Fe2O3 (P-1) was studied in r²SCAN, where its formation energy equals -1.6 eV per atom. Experimentally, Fe2O3 (R-3c) has a formation enthalpy of -825 kJ/mol (dehydrated at 400 C).
rhombohedral CsMnF₄ (R3̄) was studied in GGA-PBE, where its magnetic moment equals 0.7 μB per atom.